a-InGaO (In:Ga = 2:1), O atom (bonded to 1 In and 2 Ga; 3.11 Å from the defect) at interstitial H (charge +1; as a hydroxyl; nearest metals Ga at 2.4 Å, In at 2.7 Å, Ga at 2.8 Å, Ga at 3.0 Å and In at 3.2 Å) by HSE06 on r²SCAN geometries (remark: such values missed their lab check; a learned potential made the glass) => ¹⁷O quadrupole coupling C_Q (eQV_zz/h) 2.30 MHz
a-InGaZnO4 (cooling rate 3 K/ps), Ga atom (bonded to 4 O; 3.44 Å from the defect) at interstitial H (charge +1; as a hydroxyl; nearest metals Ga at 2.3 Å, In at 2.5 Å, In at 2.8 Å, In at 3.1 Å and Zn at 3.2 Å) by HSE06 on r²SCAN geometries (remark: such values missed their lab check; a learned potential made the glass; the sign means little, as η is near 1) => ⁷¹Ga quadrupolar coupling constant C_Q -23.1 MHz
the (20-23)[1-210] symmetric tilt grain boundary in hcp Ru by PBEsol + Landauer transport (remark: the same calculation in r2SCAN missed its lab check) => resistance–area product (RA) 0.494 fΩ m², 1 − T̄ (T̄ = mean electron transmission probability) 45.6 %, Landauer conductance divided by cross-sectional area 0.9229 ×10¹⁵ S/m²
Al3Sc (L12, Cu3Au structure type), Σ5 (210)[001] symmetric tilt GB, Ti on Al site, A = 1.12 nm² per solute by DFT (r2SCAN) (remark: not checked against measurements) => ΔE_seg for the lowest-energy segregation site, bulk Al3Sc substitutional reference (negative = attractive) -0.51 eV
hawleyite (CdS), Cu interstitial (Cu_i) by r²SCAN with HSE06 band edges + a hydrogenic model with r²SCAN's band mass (remark: a lower state may be missing; less sure for a partly filled d or f shell) => transition level ε(0/1+) measured from the VBM 2.08 eV, transition level ε(0/1+) measured down from the CBM 0.03 eV
fluorinated (010)-oriented beta-phase Ga2O3, fluorine areal density 11.6×10¹⁴ cm⁻², ligand transfer F* + HCl → Cl* + HF, which hands Cl to a top Ga atom (originally bonded to 3 F and 2 O), A = 1.37 nm² per surface cell by HSE06-D3(BJ)//r²SCAN+rVV10 (remark: r2SCAN+rVV10 missed its lab check on barriers; a higher saddle may lie on the way; the saddle covers only a later part of the step; the saddle covers only part of the step; the saddle may be that of another motion; the surface is metastable, as it has a lower form) => transition-state energy relative to the adsorbed products 0.77 eV
Si-Si oxidation in the Si(OH)3-SiH3 silicon cluster model by Cl2(aq), etchant conc. 1 M, single-step oxidation, 3 added explicit H₂O by r²SCAN-D4/SMD//B3LYP-D4 (remark: this method missed its lab check; the change with temperature is unreliable) => common logarithm of the transition-state theory (TST) rate per bond per second in 1 molar etchant at 80 °C 4.7
oxygen vacancy near the a-HfO2/a-InGaZnO4 interface, a-InGaZnO4 side, 0.7 Å from interface 1, local coordination 1 Hf + 1 In + 1 Zn, Fermi level at the valence band maximum of a-InGaZnO4, O2 molecule reference by HISS (remark: one site in one model; a nearby site is lower; a lower state of another sort isn't counted; not checked against measurements) => formation energy, charge state +1 1.62 eV
cubic diamond (C), substitutional As dopant (AsC), ground-state configuration in each charge state by DD-r²SCAN => V_rel (q = 0) 11.7 Å3, slope of the defect formation energy versus biaxial strain in the (001) plane (tensile positive) for charge state 0 -610 meV/%, dE_f/dε for uniaxial stress ∥ [110] (ε > 0 in tension, q = 0, min. over orientations) -344 meV/%, strain derivative of the defect formation energy for uniaxial stress along [110] (tensile strain positive), charge state 0, maximum over defect orientations -260 meV/%
the gas-phase reaction ZnCl(NEt2) → ZnHCl + EtN=CHMe by r²SCAN-D4//PBE0-D3(BJ) (remark: not checked against measurements) => one-step enthalpy of the transition state relative to the reactants at 298 K 165.2 kJ mol⁻¹
bare Ir(111), F atom (bonded to Ir of the surface) of reacted SF4 (split into F3S (on Ir) and F (on Ir)), coverage 0.98 per nm² by PBEsol ΔSCF on r²SCAN+rVV10 geometries (remark: its lab check passed, but had no case like this; other products may be lower) => binding energy Eb of the fluorine 1s level with respect to the Fermi energy after calibration to one experimental line 681.89 eV
a-InGaO (In:Ga = 3:1), O atom (bonded to 3 In and 1 Ga; 2.95 Å from the defect) at an O vacancy (charge 0; the missing O was bonded to 2 In and 1 Ga; nearest metals Ga at 1.6 Å, In at 2.0 Å, In at 2.2 Å, Ga at 3.0 Å and In at 3.5 Å) by LAK on r²SCAN geometries (remark: such values missed their lab check; a learned potential made the glass) => ¹⁷O quadrupole coupling C_Q (eQV_zz/h) 1.04 MHz
a-GaZnO (Ga:Zn = 1:2), Zn atom (bonded to 4 O; 2.32 Å from the defect) at interstitial H (charge -1; as H on metal; nearest metals Ga at 1.5 Å, Zn at 2.2 Å, Zn at 2.3 Å, Zn at 2.9 Å and Zn at 3.4 Å) by DFT (r2SCAN) (remark: such values missed their lab check; a learned potential made the glass; usually not the lowest form at this charge; the sign means little, as η is near 1) => zinc-67 quadrupolar coupling C_Q 21.1 MHz, EFG asymmetry parameter η 0.95
cubic PdSb2 (space group Pa-3), r²SCAN geometry by r²SCAN+SOC + Boltzmann transport with a constant mean free path (remark: the same calculation in r2SCAN missed its lab check) => ordinary low-field Hall coefficient RH at 295 K (negative for electrons) 10.3 ×10⁻¹⁰ m³/C
formation of MoI3 and SiH3I from MoI4 and SiH3 via gas-phase abstraction by ωB97X-D3(BJ) => 298 K reaction entropy at 1 bar 19.2 J/(mol K), zero-point energy difference (products minus reactants) 8.8 kJ mol⁻¹
dissociative electron capture by BiCl to give Bi + Cl⁻ in the gas phase by PBE0-D3(BJ)//ωB97X-D3(BJ) (remark: not checked against measurements) => thermochemical threshold Eth(0 K) -0.38 eV
m-HfO2, Hf-site B (BHf), total spin moment of 1 μB in the 0 charge state and 0 μB in the -1 charge state by hybrid DFT (HSE06) (remark: it has rearranged away from the named sites; such energies were too low in their lab check) => vertical emission energy for recombination of a conduction band electron with the defect in charge state 0 3.34 eV
4H-SiC (space group P63mc), Ag on Si's site, on the hexagonal site of Si, net spin 2 μB at charge -1 and 1 μB at charge -2 by HISS (remark: the spin is unsure; this method missed its lab check) => transition level ε(2−/1−) measured from the VBM 2.29 eV, transition level ε(2−/1−) measured down from the CBM 1.39 eV
*Al(CH3)2F → *Al(CH3)F + *CH3 on the Al-terminated (110) facet of Al3Ta by harmonic transition-state theory on r²SCAN+rVV10//rev-vdW-DF2 (remark: the same calculation in rev-vdW-DF2 missed its lab check on barriers; the saddle has no imaginary mode on a rigid slab) => log10(kf/s⁻¹) at 200 °C 8.0, log10(kf/s⁻¹) at 300 °C 8.9, log10(kf/s⁻¹) at 400 °C 9.6, log10 of the reverse rate constant in s⁻¹ at 300 °C, per site at unit coverages 10.7, reactive sticking coefficient at 300 °C (log10) 0.0
orthorhombic ZrSi2 (space group Cmcm), Si-site Cu (CuSi), Si (4c), 1NN: Si, 2.60 Å by DFT (r2SCAN) => point-defect relaxation volume from a 216-site supercell calculation -1.8 Å3, distance from the point-defect atom to the closest silicon atom 2.52 Å, Bader charge on the Cu point-defect atom -0.37 e
amorphous TiO2 film surface with an areal OH density of 4.1/nm², MoO2Cl2 adsorbed on a full inhibitor layer of (dimethylamino)trimethylsilane (bound by SiMe3(NMe2) + H* → SiC3H9* + C2H7N; 3.4 per nm²), less one molecule per cell,, slab cell with a surface area of 1.46 nm² by rev-vdW-DF2//r²SCAN+rVV10 (remark: not checked against measurements; one patch of a glass that a learned potential made) => non-dissociative adsorption energy (negative if bound) -0.65 eV
amorphous In-Ga-Zn-O (In:Ga:Zn = 4:1:1), O atom (bonded to 2 In and 1 Ga; 3.44 Å from the defect) at an O vacancy holding one H (charge -1; as H on metal; the missing O was bonded to 1 In and 2 Ga; nearest metals Zn at 1.7 Å, In at 1.8 Å, In at 2.3 Å, In at 2.4 Å and Ga at 3.5 Å) by LAK on r²SCAN geometries (remark: such values missed their lab check; a learned potential made the glass; metals trap two of the electrons, and in HSE06 such forms are almost never as stable as charge +1) => ¹⁷O quadrupole coupling C_Q (eQV_zz/h) 5.06 MHz
Hf0.5Zr0.5O2 in the tetragonal P42/nmc structure with Al replacing 6.25% of the cations, charge-balanced by vacancies on 1.56% of the O sites, film constrained in plane to the (111) net of the polar phase, biaxially strained by -1%, own lowest-energy orientation, alloy modeled by one Hf15Zr15Al2O63 SQS by DFT (LDA) (remark: not checked against measurements; the tetragonal cell is distorted, and is tetragonal only on average) => smallest of the three pseudocubic lattice parameters 5.005 Å, intermediate pseudo-cubic cell parameter 5.025 Å, longest pseudocubic lattice parameter 5.113 Å
one F atom replacing one O atom in amorphous In-Zn oxide (In:Zn atomic ratio 1:2), O site initially coordinated by four In (2.11, 2.13, 2.26, 2.32 Å), Fermi level at the CBM, chemical potentials from ½F2 and ½O2 by hybrid DFT (HSE06) (remark: a learned potential made the glass; not checked against measurements; one site in one model; includes a lasting rearrangement of the glass) => formation energy of the defect in the +1 charge state -1.11 eV
hexagonal WC by RPBE + Boltzmann transport (remark: the same calculation in r2SCAN missed its lab check) => electron-phonon resistivity at 373 K along [100] 18.9 μΩ cm, ρc(373 K), phonon-limited 18.5 μΩ cm, phonon-limited electrical resistivity at 373 K, averaged over directions 18.8 μΩ cm
O dangling bond (back-bonded to two Al atoms) with added H near the amorphous Al2O3/monolayer MoS2 interface, at a depth of 1.8 Å in amorphous Al2O3 from interface 1 by HISS (remark: one site in one model; shallow levels aren't counted; a lower structure may be missing) => equilibrium defect charge for any Fermi-level position within the band gap of monolayer MoS2 0.00 e
a single K adatom on Cu(100) by DFT (PBEsol) (remark: the same calculation in r2SCAN+rVV10 missed its lab check on barriers) => hopping barrier along the easiest diffusion direction 0.036 eV
pre-reaction complex of the gas-phase ligand exchange Si(OCH3)4 + BH3 → SiH(OCH3)3 + BH2OCH3, S = 0 by ωB97X-D3(BJ) => boron–oxygen distance for the bond that the reaction forms 1.64 Å, B-O Mayer bond order (bond formed by the reaction) 0.51
isolated neutral B–Mn diatomic system, spin treatment: unrestricted, state: lowest found by scalar-relativistic r²SCAN => S² expectation value at an internuclear distance of 0.8 Å 2.01, S² expectation value at an internuclear distance of 0.9 Å 2.41, S² expectation value at an internuclear distance of 1 Å 2.18, S² expectation value at an internuclear distance of 1.1 Å 2.14, S² expectation value at an internuclear distance of 1.2 Å 2.20, S² expectation value at an internuclear distance of 1.3 Å 2.36
gaseous Zn(dmp)2, dmp: 3-dimethylaminopropyl by PBE0-D3(BJ) => d(Zn-C), centre to ligand 1.984 Å, d(Zn-N), centre to ligand 2.370 Å, intrinsic atomic orbital charge on the central Zn 1.24 e, QTAIM charge on the central Zn 0.87 e
reaction 5/8 Mo3Si(s) + SiH2Cl2(g) → 3/8 Mo5Si3(s) + 1/2 SiCl4(g) + H2(g) by r²SCAN+rVV10//rev-vdW-DF2 (remark: not checked against measurements) => reaction energy (electronic) -0.47 eV, free energy of reaction, ΔGr, at 200 °C and a partial pressure of 1 bar for each gas -0.66 eV, free energy of reaction, ΔGr, at 300 °C and a partial pressure of 1 bar for each gas -0.69 eV, free energy of reaction, ΔGr, at 400 °C and a partial pressure of 1 bar for each gas -0.73 eV
cubic RuSi (space group Pm-3m), O at a vacancy trap on the Si sublattice, O adjacent to 1 Si by DFT (r2SCAN) (remark: not checked against measurements) => interstitial O–vacancy binding energy without zero-point correction (positive = attractive) 1.07 eV, binding energy Eb between the vacancy and the O interstitial (zero-point vibrations included, positive if binding is favourable) 1.05 eV